1. PdNi (space group P-6m2), ε_biax = +1.5% in the (10-10) plane: CHGNet 0.3.0 (machine-learned potential) strain energy Es 3.947 meV/atom, average in-plane normal stress (+ tensile, − compressive) 2.956 GPa
2. brookite TiO2 (space group Pbca), +3% uniaxial strain along [010]: PBE hole effective mass (harmonic mean over directions) 1.474 m_e, strain energy Es 5.384 meV/atom, uniaxial stress (tension positive) 5.540 GPa [observed: unstrained TiO2 (anatase, I41/amd): hole mass 0.8 m_e]
3. LiLaZn4Ge4 (space group P4mm): r2SCAN density of electronic states g(E) within roughly 0.2 eV on either side of the Fermi level 0.167 states/eV per atom
4. C40 chromium disilicide (space group P6222): PBEsol calculated smallest valence-to-conduction band gap at the same k-point 0.527 eV [observed: smallest direct gap 0.67 eV (optical absorption)]
5. ordered Zr0.5Ti0.5Si (space group P21/m), ε_biax = +2% in the (100) plane: PBEsol first-shell Zr bond distance (max.) 2.848 Å, (100) out-of-plane strain -1.020 %
6. KLaSn2O6 (space group P4/mmm): r2SCAN density 6.325 g/cm³, average nearest-neighbor distance 2.186 Å, unit cell dimension a 4.055 Å, c 8.167 Å, mean distance between the tin site and the 6 closest atoms 2.046 Å
7. RuCo2NiSi8 (space group P2/m), ε_biax = -3.6% in the (100) plane: PBE mean atomic volume 13.2 Å^3/atom
8. B6N5Sb (space group Cm): PET-OMAD-S (machine-learned potential) (remark: doubtful: it includes the strain energy of another functional's geometry) formation enthalpy -0.70 eV/atom